First-principles data

formula  symmetry  theory  remark  result
tetragonal ordered K0.5Rb0.5MgBi  P4mm  PET-OMat-S (machine-learned potential)  -  C44 10.01 GPa; Poisson's ratio from the Hill-averaged bulk and shear moduli 0.231; longitudinal wave speed c_L in a polycrystal 2.709 km/s; transverse elastic wave velocity in the polycrystal 1.603 km/s; elastic Debye temperature θ_D 159.9 K
cubic MgZrIrMn  F-43m  HSE06  -  C44 93.21 GPa; highest spin moment of any atom 4.370 μB; Poisson's ratio from the Hill-averaged bulk and shear moduli 0.301
Cu4SnAs10  R3m  PBEsol  -  C44 27.28 GPa; Poisson's ratio from the Hill-averaged bulk and shear moduli 0.141; longitudinal wave speed c_L in a polycrystal 3.475 km/s; transverse elastic wave velocity in the polycrystal 2.246 km/s; elastic Debye temperature θ_D 265.3 K
Y2ZnAl3  P63/mmc  PET-OMAD-S (machine-learned potential)  -  C44 44.56 GPa; Poisson's ratio from the Hill-averaged bulk and shear moduli 0.228; longitudinal wave speed c_L in a polycrystal 5.426 km/s; transverse elastic wave velocity in the polycrystal 3.221 km/s; elastic Debye temperature θ_D 394.9 K
tetragonal La2MgO2  I4/mmm  SevenNet-l3i5 (machine-learned potential)  -  C44 13.91 GPa; Poisson's ratio from the Hill-averaged bulk and shear moduli 0.382; longitudinal wave speed c_L in a polycrystal 3.678 km/s; transverse elastic wave velocity in the polycrystal 1.607 km/s; elastic Debye temperature θ_D 186.2 K
hexagonal ordered Lu2CS0.5Se0.5  P-6m2  PET-OMAD-S (machine-learned potential)  -  C44 75.43 GPa; Poisson's ratio from the Hill-averaged bulk and shear moduli 0.221; longitudinal wave speed c_L in a polycrystal 4.388 km/s; transverse elastic wave velocity in the polycrystal 2.625 km/s; elastic Debye temperature θ_D 333.7 K
cubic CaLaCdCu  F-43m  LDA  -  C44 25.43 GPa; Poisson's ratio from the Hill-averaged bulk and shear moduli 0.326; longitudinal wave speed c_L in a polycrystal 3.709 km/s; transverse elastic wave velocity in the polycrystal 1.885 km/s; elastic Debye temperature θ_D 217.7 K
Zn2RhCu  P4mm  PBEsol  -  C44 84.88 GPa; isotropically averaged Drude plasma energy 5.511 eV; ω_p (basal plane) 5.523 eV; unscreened plasma frequency along c 5.488 eV; bulk resistivity × MFP, directional mean 10.68 10⁻¹⁶ Ω m²; ρλ perpendicular to the c-axis 10.38 10⁻¹⁶ Ω m²
tetragonal Zr3Pt4As4  I-42m  PET-OMAD-S (machine-learned potential)  -  C44 46.94 GPa; Poisson's ratio from the Hill-averaged bulk and shear moduli 0.362; longitudinal wave speed c_L in a polycrystal 3.970 km/s; transverse elastic wave velocity in the polycrystal 1.848 km/s; elastic Debye temperature θ_D 226.6 K
tetragonal CdGa2SnAs4  I-42m  PET-MAD-S 1.6 (machine-learned potential)  -  C44 40.14 GPa; Γ-point frequency of the computational cell's topmost phonon branch 238.8 cm^-1; Poisson's ratio from the Hill-averaged bulk and shear moduli 0.277; longitudinal wave speed c_L in a polycrystal 4.234 km/s; transverse elastic wave velocity in the polycrystal 2.352 km/s; elastic Debye temperature θ_D 264.9 K
W4MoC5  P-6m2  PET-OMat-S (machine-learned potential)  -  C44 242.5 GPa; Poisson's ratio from the Hill-averaged bulk and shear moduli 0.218; longitudinal wave speed c_L in a polycrystal 7.122 km/s; transverse elastic wave velocity in the polycrystal 4.277 km/s; elastic Debye temperature θ_D 642.4 K
tetragonal BeAg2GeS4  I-4  PET-MAD-S 1.6 (machine-learned potential)  -  C44 25.46 GPa; Poisson's ratio from the Hill-averaged bulk and shear moduli 0.345; longitudinal wave speed c_L in a polycrystal 4.579 km/s; transverse elastic wave velocity in the polycrystal 2.229 km/s; elastic Debye temperature θ_D 275.5 K
trigonal Zr4V2C3  P31m  SevenNet-l3i5 (machine-learned potential)  doubtful: the cell is unstable against strain in DFT  C44 39.98 GPa; Poisson's ratio from the Hill-averaged bulk and shear moduli 0.315; longitudinal wave speed c_L in a polycrystal 5.867 km/s; transverse elastic wave velocity in the polycrystal 3.046 km/s; elastic Debye temperature θ_D 408.5 K
tetragonal BaAuZn3  I4mm  PET-MAD-S 1.6 (machine-learned potential)  -  C44 24.67 GPa; Poisson's ratio from the Hill-averaged bulk and shear moduli 0.354; longitudinal wave speed c_L in a polycrystal 3.140 km/s; transverse elastic wave velocity in the polycrystal 1.492 km/s; elastic Debye temperature θ_D 177.5 K
Ru2FePd5  I4/mmm  HSE06  not the ground state; doubtful  C44 100.7 GPa; Poisson's ratio from the Hill-averaged bulk and shear moduli 0.328; longitudinal wave speed c_L in a polycrystal 4.833 km/s; transverse elastic wave velocity in the polycrystal 2.447 km/s; elastic Debye temperature θ_D 333.7 K
Au5In  P-62m  SevenNet-0 (machine-learned potential)  doubtful: it relaxed to a cell whose proportions differ from the given one's by over 8%  C44 5.21 GPa; Poisson's ratio from the Hill-averaged bulk and shear moduli 0.463; longitudinal wave speed c_L in a polycrystal 2.802 km/s; transverse elastic wave velocity in the polycrystal 0.736 km/s; elastic Debye temperature θ_D 93.95 K
tetragonal VNbRh6  P4/mmm  PET-MAD-S 1.6 (machine-learned potential)  -  C44 169.3 GPa; Poisson's ratio from the Hill-averaged bulk and shear moduli 0.262; longitudinal wave speed c_L in a polycrystal 6.050 km/s; transverse elastic wave velocity in the polycrystal 3.436 km/s; elastic Debye temperature θ_D 472.4 K
hexagonal CaVB4  P6/mmm  SevenNet-0 (machine-learned potential)  -  C44 91.30 GPa; Poisson's ratio from the Hill-averaged bulk and shear moduli 0.279; longitudinal wave speed c_L in a polycrystal 9.647 km/s; transverse elastic wave velocity in the polycrystal 5.342 km/s; elastic Debye temperature θ_D 828.6 K
tetragonal LaAgZnGa2  I-4m2  MACE-MPA-0 (machine-learned potential)  -  C44 39.14 GPa; Poisson's ratio from the Hill-averaged bulk and shear moduli 0.301; longitudinal wave speed c_L in a polycrystal 3.966 km/s; transverse elastic wave velocity in the polycrystal 2.117 km/s; elastic Debye temperature θ_D 255.7 K
Al7NP3As3  R3m  PET-OMat-S+D3(BJ) (machine-learned potential)  -  C44 35.49 GPa; Poisson's ratio from the Hill-averaged bulk and shear moduli 0.314; empirical Vickers hardness estimate 5.452 GPa; longitudinal wave speed c_L in a polycrystal 6.531 km/s; transverse elastic wave velocity in the polycrystal 3.402 km/s; elastic Debye temperature θ_D 419.0 K
hexagonal Mn3Pb  P6_3/mmc  r²SCAN  doubtful  C44 50.16 GPa; Poisson's ratio from the Hill-averaged bulk and shear moduli 0.231; longitudinal wave speed c_L in a polycrystal 3.666 km/s; transverse elastic wave velocity in the polycrystal 2.168 km/s; elastic Debye temperature θ_D 271.9 K
tetragonal Hf2PdIn  P4/mmm  PET-OMat-S (machine-learned potential)  -  C44 61.55 GPa; Poisson's ratio from the Hill-averaged bulk and shear moduli 0.343; longitudinal wave speed c_L in a polycrystal 3.641 km/s; transverse elastic wave velocity in the polycrystal 1.779 km/s; elastic Debye temperature θ_D 219.8 K
rhombohedral Ag3LiS2  R-3m  PBEsol  -  C44 3.90 GPa
trigonal Ti2Ge3C5  P3m1  PET-MAD-S 1.6 (machine-learned potential)  -  C44 72.15 GPa; Poisson's ratio from the Hill-averaged bulk and shear moduli 0.259; longitudinal wave speed c_L in a polycrystal 7.579 km/s; transverse elastic wave velocity in the polycrystal 4.325 km/s; elastic Debye temperature θ_D 617.9 K
hexagonal AuRhO2  P6_3/mmc  MACE-MPA-0 (machine-learned potential)  -  C44 38.82 GPa; Poisson's ratio from the Hill-averaged bulk and shear moduli 0.356; longitudinal wave speed c_L in a polycrystal 4.376 km/s; transverse elastic wave velocity in the polycrystal 2.070 km/s; elastic Debye temperature θ_D 294.2 K
trigonal Al6N2P3As  P3m1  PET-MAD-S 1.6 (machine-learned potential)  -  C44 50.41 GPa; Poisson's ratio from the Hill-averaged bulk and shear moduli 0.273; empirical Vickers hardness estimate 7.862 GPa; longitudinal wave speed c_L in a polycrystal 7.604 km/s; transverse elastic wave velocity in the polycrystal 4.252 km/s; elastic Debye temperature θ_D 546.0 K
InGa3AsBi3  R3m  PET-OMAD-S (machine-learned potential)  -  C44 13.03 GPa; Poisson's ratio from the Hill-averaged bulk and shear moduli 0.336; longitudinal wave speed c_L in a polycrystal 2.978 km/s; transverse elastic wave velocity in the polycrystal 1.480 km/s; elastic Debye temperature θ_D 157.7 K
rhombohedral Cr3N2  R-3m  SevenNet-0 (machine-learned potential)  -  C44 3.35 GPa; Poisson's ratio from the Hill-averaged bulk and shear moduli 0.473; longitudinal wave speed c_L in a polycrystal 8.527 km/s; transverse elastic wave velocity in the polycrystal 1.925 km/s; elastic Debye temperature θ_D 313.2 K
tetragonal ZrNbZn6  P4/mmm  PET-OMat-S (machine-learned potential)  -  C44 75.36 GPa; Poisson's ratio from the Hill-averaged bulk and shear moduli 0.273; longitudinal wave speed c_L in a polycrystal 4.820 km/s; transverse elastic wave velocity in the polycrystal 2.693 km/s; elastic Debye temperature θ_D 353.5 K
tetragonal Ga4BP5  I-4m2  PET-MAD-S 1.6 (machine-learned potential)  -  C44 78.71 GPa; Poisson's ratio from the Hill-averaged bulk and shear moduli 0.220; empirical Vickers hardness estimate 9.601 GPa; longitudinal wave speed c_L in a polycrystal 6.626 km/s; transverse elastic wave velocity in the polycrystal 3.969 km/s; elastic Debye temperature θ_D 496.2 K
rhombohedral Ga2AlBSb4  R3m  PET-MAD-S 1.6 (machine-learned potential)  -  C44 32.39 GPa; Poisson's ratio from the Hill-averaged bulk and shear moduli 0.245; empirical Vickers hardness estimate 5.287 GPa; longitudinal wave speed c_L in a polycrystal 4.438 km/s; transverse elastic wave velocity in the polycrystal 2.579 km/s; elastic Debye temperature θ_D 286.9 K
Ca4In  I4/m  PBEsol  -  C44 19.29 GPa; Poisson's ratio from the Hill-averaged bulk and shear moduli 0.329; longitudinal wave speed c_L in a polycrystal 3.650 km/s; transverse elastic wave velocity in the polycrystal 1.845 km/s; elastic Debye temperature θ_D 187.8 K